DFT results

According to r2SCAN, zinc metatitanate (ZnTiO3) (Cmc2_1, no. 36) (under uniaxial strain of -1.5% in the [010] direction) has a volume of 10.5 Å³/atom. At the r2SCAN level, NaCu2PSe4 (I-42m, no. 121) shows an electron effective mass of 0.19 m_e. According to TASK, CsSrTlI6 (P312) has an electron effective mass of 1.59 m_e. According to PET-OMAD-S (machine-learned potential), Li2HgSiSe4 (I-42m) (remark: without LO-TO splitting) has a highest zone-center phonon of 433 cm-1. At the rMGGAC level, Pb2SnMgSe4 (Pm, no. 6) shows a theoretical band gap of 1.41 eV. According to rev-vdW-DF2, Rb2TlTaSe4 (I-42m) (remark: without LO-TO splitting) has a highest zone-center phonon of 263 cm-1. According to r²SCAN-L, LaPd4Cu (Cmmm, no. 65) has a theoretical band gap of 0.00 eV. At the r2SCAN level, L12 Mn3Ge (Pm-3m, no. 221) (under uniaxial strain of -1.2% in the [001] direction) shows a volume of 13.5 Å³/atom. At the MACE-MPA-0 (machine-learned potential) level, Na2CuAsS4 (I-42m) (remark: without LO-TO splitting) shows a highest zone-center phonon of 327 cm-1. According to r2SCAN, cubic antiperovskite Ca3GeO (Pm-3m) (remark: without LO-TO splitting) has a highest zone-center phonon of 347 cm-1. According to PBEsol, Sc2InYN4 (Cmmm, no. 65) (remark: without LO-TO splitting) has a highest zone-center phonon of 623 cm-1. At the PBEsol level, D019 MoRh3 (P6_3/mmc, no. 194) shows a lowest optical phonon at the zone centre (negative if imaginary) of 118.0 cm⁻¹. At the PET-OMat-S (machine-learned potential) level, CaRhPtO6 (P312, no. 149) (remark: without LO-TO splitting) shows a highest zone-center phonon of 592 cm-1. According to revTPSS, MgSb2C2 (P-3m1, no. 164) (remark: doubtful: it includes the strain energy of another functional's geometry) has a formation energy of 0.49 eV/atom. At the PBEsol level, Al3NPAs (P3m1) (-0.5% biaxial strain in the (11-20) plane) shows an energy relative to the unstrained cell of 0.446 meV/atom and a mean in-plane stress, positive in tension of -0.872 GPa. At the HISS level, Sm2Rh6BC (Fm-3m, no. 225) shows a density of states within about 0.2 eV of the Fermi level of 1.460 states/eV per atom, a spin polarisation near the Fermi level of 95.90 % and a largest spin moment on one atom of 5.245 μB. According to MACE-MPA-0 (machine-learned potential), ZrNbP2 (R3m, no. 160) has a bulk modulus of 109 GPa. At the LDA level, CaCdBr2 (R-3m, no. 166) (remark: doubtful: it includes the strain energy of another functional's geometry) shows a formation energy of -1.47 eV/atom. According to PBEsol, W2GaC (P63/mmc) (at 6 GPa) has a lowest optical phonon at the zone centre (negative if imaginary) of 62.56 cm⁻¹. According to rVV10, Ba3Sb2S4Te2 (R-3m, no. 166) has a hole mass (harmonic mean over directions) of 2.439 m_e, a shear modulus (Hill average) of 21.13 GPa, a Young's modulus (Hill average) of 53.93 GPa, an elastic constant C11 of 72.96 GPa and an elastic constant C12 of 23.79 GPa. According to r2SCAN, ZrGa2 (P6/mmm) (+3% shear strain between [0001] and [11-20]) has a density of states within about 0.2 eV of the Fermi level of 0.170 states/eV per atom, an energy relative to the unstrained cell of 4.174 meV/atom and a shear stress of 2.521 GPa. According to PBEsol+SOC, LiRu2Si (Fm-3m) has a density of states within about 0.2 eV of the Fermi level of 0.950 states/eV per atom. According to PBEsol, NaBa2TaO5 (Immm, no. 71) (remark: without LO-TO splitting) has a highest zone-center phonon of 679 cm-1. At the PBEsol level, SrCa4O5 (C2/m, no. 12) (remark: doubtful) shows an electron effective mass of 0.54 m_e. At the HSE06 level, TiPtSi (F-43m, no. 216) shows a theoretical smallest direct gap of 2.627 eV. According to rVV10, hafnium triselenide (HfSe3) (P2_1/m, no. 11) (under uniaxial strain of +0.75% in the [010] direction) has a lowest optical phonon at the zone centre (negative if imaginary) of 42.36 cm⁻¹. At the LDA level, ScGaAl3As5 (Imm2, no. 44) shows a formation energy of -0.51 eV/atom. According to PET-OMat-S (machine-learned potential), YCoH6 (R-3m, no. 166) has a shear modulus (Hill average) of 50.11 GPa, a Young's modulus (Hill average) of 124.6 GPa, an elastic constant C11 of 166.4 GPa, an elastic constant C12 of 42.78 GPa, an elastic constant C13 of 40.07 GPa and an elastic constant C33 of 149.6 GPa. According to r2SCAN, Zr4Ta4ZnAu3 (I4mm) has a theoretical band gap of 0.00 eV. At the r2SCAN level, CuPb2As3 (Cc, no. 9) shows a volume of 27.5 Å³/atom. According to evGW0@r²SCAN, cadmium titanium oxide (CdTiO3) (R3c, no. 161) (using the MgTiO3 cell parameters) has a theoretical band gap of 4.44 eV. In experiments on unstrained CdTiO3 (phase not stated), the band gap is 2.8 eV. At the r2SCAN level, corundum-type gallia (under uniaxial strain of +1.5% in the [1-100] direction) shows a lattice constant a of 5.033 Å, a lattice constant c of 13.40 Å, a density of 6.420 g/cm³, a mean distance to the nearest neighbour of 1.922 Å, a shortest distance from Ga to its first shell of neighbours of 1.919 Å and a longest distance from Ga to its first shell of neighbours of 2.099 Å. Experimentally, unstrained Ga2O3 (corundum type, R-3c) has a = 4.98, c = 13.49 Å. Experimentally, unstrained Ga2O3 (corundum, R-3c) has a density of 6.44 g/cm³ (calculated from unit cell).